First-principles data

r²SCAN predicts that a NbCoCuIn(221) slab (No. 216) has an E_surf of 1.91 J/m².
r²SCAN predicts that an Au8Ge7P9(100) slab (No. 7) has an E_surf of 0.48 J/m².
r²SCAN+rVV10 predicts that a Tl2Sn2S5(010) slab (No. 15) has an E_surf of 0.35 J/m².
r²SCAN predicts that a BeRh2O4(111) slab (No. 227) (remark: may be polar) has an E_surf of 1.65 J/m².
r²SCAN gives the (001) surface of CaB2O4 (Pbcn) an E_surf of 0.44 J/m².
r²SCAN predicts that the (110) surface of CaCdBe2F8 (I-4) has an E_surf of 0.75 J/m².
r²SCAN predicts that a Hf9GaGe4(001) slab (No. 140) has an E_surf of 1.95 J/m².
r²SCAN gives a La2Ir2O(111) slab (No. 227) an E_surf of 1.21 J/m².
r²SCAN gives a Tm3CuGeS7(10-11) slab (No. 173) (remark: may be polar) an E_surf of 0.71 J/m².
r²SCAN gives a Sc2BAs3O12(11-22) slab (No. 176) (remark: perhaps lowered by a distortion) an E_surf of 0.97 J/m².
r²SCAN gives a Nb3W2Si3C(10-10) slab (No. 193) an E_surf of 2.33 J/m².
r²SCAN gives a CuAlMo2O8(1-10) slab (No. 2) an E_surf of 0.44 J/m².